First-principles data

Within HSEsol, monoclinic Cu4In2SnSb [Pm] is found to have a near-Fermi-level density of states (DOS, window half-width ≈ 0.2 eV) of 0.273 states/eV per atom.
Within r2SCAN, monoclinic CoInNi4 [Pm] is found to have a near-Fermi-level density of states (DOS, window half-width ≈ 0.2 eV) of 0.953 states/eV per atom, a spin polarization near the Fermi level of -63.30 % and a maximum local spin moment of 1.869 μB.
Within PBEsol, tetragonal Pt2Ni2AgRu3 [I4mm] (constrained to the Pt2Ni2CuRu3 lattice) is found to have a near-Fermi-level density of states (DOS, window half-width ≈ 0.2 eV) of 1.406 states/eV per atom.
Within rev-vdW-DF2, monoclinic PtMoSe4 [C2/m] is found to have a near-Fermi-level density of states (DOS, window half-width ≈ 0.2 eV) of 0.580 states/eV per atom.
tetragonal Pb2Cd3SeTe4 [I4mm] (under 6 GPa) was studied in PBEsol, where its near-Fermi-level density of states (DOS, window half-width ≈ 0.2 eV) equals 0.196 states/eV per atom.
Within SCAN+rVV10, rhombohedral AgZn4As3 [R-3m] is found to have a near-Fermi-level density of states (DOS, window half-width ≈ 0.2 eV) of 0.089 states/eV per atom.
orthorhombic TiVCr2N4 [Pmm2] (under 3 GPa) was studied in r2SCAN (remark: doubtful), where its near-Fermi-level density of states (DOS, window half-width ≈ 0.2 eV) equals 0.274 states/eV per atom, its spin polarization near the Fermi level equals -78.14 % and its maximum local spin moment equals 2.537 μB.
Within r2SCAN, tetragonal Sc3Cu4 [I4/mmm] is found to have a near-Fermi-level density of states (DOS, window half-width ≈ 0.2 eV) of 0.516 states/eV per atom, a spin polarization near the Fermi level of 30.21 % and a maximum local spin moment of 0.337 μB.
Within HSE06, tetragonal MgTaCo6 [P4/mmm] is found to have a near-Fermi-level density of states (DOS, window half-width ≈ 0.2 eV) of 0.429 states/eV per atom, a spin polarization near the Fermi level of 39.64 % and a maximum local spin moment of 1.604 μB.
monoclinic ZnTi2Te4 [C2/m] was studied in optB88-vdW, where its near-Fermi-level density of states (DOS, window half-width ≈ 0.2 eV) equals 0.854 states/eV per atom.
cubic AsTe [Fm-3m] (+0.5% [001] uniaxial strain) was studied in OFR2, where its near-Fermi-level density of states (DOS, window half-width ≈ 0.2 eV) equals 0.502 states/eV per atom, its mean magnitude of the group velocity on the Fermi surface equals 15.24 10⁵ m/s, its strain energy equals 0.222 meV/atom and its uniaxial stress (+ tensile, − compressive) equals 0.679 GPa.
Within BEEF-vdW, monoclinic Ga3BN3P [Cm] (under 6 GPa) is found to have a near-Fermi-level density of states (DOS, window half-width ≈ 0.2 eV) of 0.031 states/eV per atom.